Computed values

With r2SCAN, we obtain for Nb4W2SiGe3 (Amm2) a formation energy from the elements of -0.31 eV/atom.
With SevenNet-0 (machine-learned potential), we obtain for AlAu2Ca (P63/mmc, No. 194) a polycrystalline shear modulus in the Voigt-Reuss-Hill approximation of 22.45 GPa, an E_Hill of 60.47 GPa, an elastic modulus C11 of 110.6 GPa, an elastic modulus C12 of 69.49 GPa, an elastic modulus C13 of 46.74 GPa and an elastic modulus C33 of 71.60 GPa.
With r²SCAN+rVV10, we obtain for Ge4Ni3PtSi4 (I4/mmm, No. 139) an electronic DOS in a window of about ±0.4 eV centered on the Fermi energy of 0.301 states/eV per atom.
Calculations on the FeW3(110) surface (Fm-3m, No. 225) (4.4 Å film) with rVV10 yield a magnetic moment per atom of 0.31 μ_B/atom.
With r2SCAN, we obtain for the (001) facet of cobalt monogermanide (CoGe) (Pnma, No. 62) (9.1 Å film) an electron work function of 4.62 eV.
Calculations on the neutral P vacancy (site 3 of 6) in Al7AsP6 (R3m, No. 160) (56-atom cell) with AM05 (remark: doubtful: the moment doesn't fit the electron count, so bands are partly filled on this k-mesh) yield a calculated maximum gap around the Fermi energy of 0.409 eV and a calculated energy separation between the highest filled and lowest empty states of 0.000 eV.
With HSE03, we obtain for ordered Sn0.125Ge0.625Si0.25 (P3m1, No. 156) an electronic DOS in a window of about ±0.4 eV centered on the Fermi energy of 0.061 states/eV per atom.
With r²SCAN+D3(BJ)-ATM, we obtain for the As2Pd7Zr(100) surface (I4/mmm, No. 139) (8.1 Å film) an electronic DOS in a window of about ±0.2 eV centered on the Fermi energy of 0.455 states/eV per atom.
Calculations on K3Nb2O9Zr (P-3m1, No. 164) with HSE06 yield an electronic DOS in a window of about ±0.4 eV centered on the Fermi energy of 0.342 states/eV per atom.
Calculations on Ag4Cu3 (I4mm, No. 107) with HSE06 yield a calculated band gap E_g of 0.00 eV.
With PBEsol, we obtain for the neutral Al vacancy (site 2 of 2) in Al2GaIn3P6 (Pm, No. 6) (24-atom cell) a calculated maximum gap around the Fermi energy of 0.716 eV and a calculated energy separation between the highest filled and lowest empty states of 0.000 eV.
Calculations on a sheet of NbS8W3 (Pm, No. 6) (2 layers) with rVV10 yield an electron work function of 5.90 eV.
With PBEsol, we obtain for the neutral Cs vacancy in Br6Cs2HgSn (R-3, No. 148) (30-atom cell, from the pure elements) (remark: doubtful) a formation enthalpy of 3.75 eV.
Calculations on the C3Cr2Ti2(001) surface (C2/m, No. 12) (4.8 Å film) with HSE06 yield an electronic DOS in a window of about ±0.2 eV centered on the Fermi energy of 0.358 states/eV per atom.
Calculations on Cu2HgSe2SiTe2 (Fmm2, No. 42) with r²SCAN+D3(BJ)-ATM yield a calculated energy separation between the highest filled and lowest empty states of 0.125 eV.
Calculations on a sheet of Hf2ZrS2Se4 with r2SCAN yield an E_vac − E_VBM of 6.12 eV.
With rMS-RPBEl, we obtain for the Ga2In2Mg7(100) surface (C2/m, No. 12) (3.4 Å film) an electron work function of 3.37 eV.
With r2SCAN, we obtain for the neutral Nb vacancy in Na3NbS2Se2 (Fmm2, No. 42) (32-atom cell) a net spin magnetic moment per cell of 1 μ_B and a largest atomic spin magnetic moment of 0.402 μ_B.
With PBEsol, we obtain for the neutral In vacancy (site 1 of 2) in CaIn2O6Sn (R3, No. 146) (30-atom cell) (remark: doubtful: the cell, or its vacuum, may be too small for this result) a largest atomic spin magnetic moment of 0.681 μ_B.
With PBEsol, we obtain for K2Nb3O9Rb (P3m1, No. 156) (remark: doubtful) a hole effective mass (harmonic mean over directions) of 1.670 m₀.
With PBEsol, we obtain for a neutral Pb-on-Ca antisite defect in CaPbS4Sr2 (P2/m, No. 10) (32-atom cell, from the pure elements) a formation enthalpy of 3.31 eV.
Calculations on the C6Hf5Sc(010) surface (C2/m, No. 12) (4.9 Å film) with r2SCAN yield a surface energy of 3.97 J/m^2.
Calculations on Sn-site Co in zeta′-Au5Sn (1 in 4) with rev-vdW-DF2 (remark: doubtful) yield an electronic DOS in a window of about ±0.4 eV centered on the Fermi energy of 0.453 states/eV per atom.
Calculations on the CuInPd2(100) surface (I4/mmm, No. 139) (4.1 Å film) with r2SCAN (remark: doubtful) yield an electronic DOS in a window of about ±0.2 eV centered on the Fermi energy of 0.355 states/eV per atom.
With HSE06, we obtain for a neutral Zn vacancy (site 2 of 2) in TaIrZn2 (I-4m2) (32-atom cell) a calculated maximum gap around the Fermi energy of 0.301 eV and a calculated energy separation between the highest filled and lowest empty states of 0.000 eV.
Calculations on Co4Hf5Pd (P4/mmm, No. 123) with HSE06 yield a calculated band gap E_g of 0.00 eV.
With HSE06, we obtain for Pt-site Mg in tetragonal platinum monosulfide (25% Mg) a calculated maximum gap around the Fermi energy of 1.398 eV and a calculated energy separation between the highest filled and lowest empty states of 1.398 eV. Experimentally, undoped PtS (P42/mmc) has an optical gap of 0.8 eV (298 K).
Calculations on the (11-20) surface of NiAgCu4Al2 (R3m) (8.3 Å film) with PBEsol yield an electron work function of 4.84 eV.
With r2SCAN, we obtain for the Ge2NiPd(010) surface (P21/m, No. 11) (7.0 Å film) an electron work function of 4.57 eV.
Calculations on Ag3Al4Ni5Ti4 (P-43m, No. 215) with vdW-DF2 yield an electronic DOS in a window of about ±0.4 eV centered on the Fermi energy of 0.681 states/eV per atom.
With mTASK, we obtain for P substituting for O (4-fold site) in LaSbO4 (C2/c) (1 in 16) (remark: doubtful) a calculated maximum gap around the Fermi energy of 1.086 eV.
Calculations on the La2Sb(001) surface (Pnma, No. 62) (15.7 Å film) with HSE12 yield an electronic DOS in a window of about ±0.2 eV centered on the Fermi energy of 0.794 states/eV per atom.